DFT results

An O atom (neighbours Ga at 1.91 Å (which has 5 O), Zn at 1.91 Å (4 O), Ga at 1.92 Å (4 O); 3.11 Å from the defect) at an O vacancy (charge +1; the missing O was bonded to 1 In, 1 Ga and 2 Zn; nearest metals Zn at 1.6 Å, Ga at 1.9 Å, Zn at 2.3 Å, In at 3.0 Å and Ga at 3.2 Å) in amorphous InGaZnO4 was studied in LAK on r2SCAN geometries (remark: not checked against measurements; a learned potential made the glass; the structure isn't a minimum in HSE06; this form is never the stable one in HSE06), where its ¹⁷O isotropic hyperfine coupling constant equals -70.0 MHz, its principal ¹⁷O hyperfine coupling constant of smallest magnitude equals -54.0 MHz, its ¹⁷O hyperfine tensor eigenvalue of second-largest magnitude equals -54.0 MHz and its principal ¹⁷O hyperfine coupling constant of largest magnitude equals -103 MHz.